Simulation summary

AlSiTe (R-3m), neutral vacant tellurium site (Va_Te) by DFT-r2SCAN => change in total cell magnetization due to one vacancy 0.00 μB
BaPt4GaGe (Cmmm) by r2SCAN+rVV10 => ρ 13.84 g/cc, energy relative to the most stable decomposition products 87 meV per atom, cohesive energy (E_coh) 5.51 eV/atom, DOS(E_F) 0.30 per eV per atom
Nb2Mn3Al (P63/mmc) by DFT-r2SCAN => energy gain of noncollinear order over the lowest collinear state 0.0 meV per magnetic atom, non-collinear energy gain ΔE at fixed cell and atomic positions 0.0 meV per magnetic atom, stabilisation energy of non-coplanar magnetic order with respect to the lowest-energy planar or collinear order 0.0 meV per magnetic atom, energy gain ΔE of the lowest spin order identified, collinear or noncollinear, vs. the candidate's own order 0.0 meV per magnetic atom, net magnetization per magnetic atom after relaxation of the spin directions 0.00 μB, μ₀M (noncollinearity allowed) 0.00 T
(11-20) FeCo3Al2 surface (P-3m1), slab: large by RPBE => ΔE_H (RPBE) -0.65 eV, ΔE_N (RPBE) -0.47 eV, RPBE adsorption energy of H relative to that of N -0.179 eV
PbHg7Zn24S32 (Cm) by HSEsol => average volume per atom 20.8 Å^3/atom
Li32Ta31SbO64 (P-6m2) by DFT-r2SCAN => net spin moment 0.00 μB per atom
K3BiCd2O6 (C2/m) by DFT-r2SCAN => calculated bandgap energy 1.60 eV
Cs2TiO(P2O7) (Pnma), (1 0 0)-oriented surface by the study of adsorption in HSE06 (starting from r2SCAN's structures) => H adsorption energy (HSE06) 0.30 eV
Sc3Au5 (P4/mmm) by DFT-r2SCAN => mean E_vac for a set of vacancies 1.22 eV
Zr2InN MAX phase by DFT-PBEsol => modulus of rigidity 86 GPa, E 216 GPa
Y3Zr5N8 (R-3m) by DFT-r2SCAN => ρ 6.74 g/cc, energy relative to the most stable decomposition products 15 meV per atom, cohesive energy (E_coh) 6.89 eV/atom, DOS(E_F) 0.23 per eV per atom
FeAs2O6 (P-31m) by r2SCAN+U => formation enthalpy -1.50 eV/atom